Calculated properties

TPSS run on Sn3TeSeS4, sheet finished: mixing energy relative to isostructural Sn3Se2S4 and Sn3Te2S4 sheets = 3.628 meV per atom